{"compound": "MgLa2Te4 (magnesium lanthanum telluride)", "space_group": "R-3m, no. 166", "method": "PET-MAD-S 1.6+D3(BJ) (machine-learned potential)", "VRH shear modulus G [GPa]": 20.00, "Young's modulus (Voigt–Reuss–Hill average) [GPa]": 50.87, "second-order elastic constant C11 [GPa]": 63.01, "second-order elastic constant C12 [GPa]": 22.22, "second-order elastic constant C13 [GPa]": 23.30, "second-order elastic constant C33 [GPa]": 70.79}
{"compound": "TaNb4", "space_group": "C2/m", "system": "on the lattice of ZrNb4", "method": "HSE06", "calculated VBM–CBM gap [eV]": 0.00}
{"compound": "C8H10", "space_group": "Pbca", "system": "-1.5% biaxial strain in the (100) plane", "method": "PET-OMat-S+D3(BJ) (machine-learned potential)", "remark": "without LO-TO splitting", "highest Γ-point phonon frequency [cm-1]": 3360}
{"compound": "GdVO4", "space_group": "I41/amd", "system": "+1.5% biaxial strain in the (100) plane", "method": "PBEsol", "net magnetization [μB/atom]": 1.17}